Simulation summary

The (110) surface of orthorhombic tridymite (SiO2) (C2221) (4.4 Å film) was studied in PBE+D3(BJ) (remark: doubtful: it includes the strain energy of another functional's geometry), where its surface energy σ equals 0.63 J m⁻². Experiment gives SiO2 (phase not stated) a mean surface energy of 0.287 J/m² (surface free energy in vacuo). Within DFT (LDA), a two-dimensional crystal of LiPO<sub>2</sub>H<sub>2</sub> (C2/m, no. 12) (layer count 1) is found to have an IP of 6.37 eV.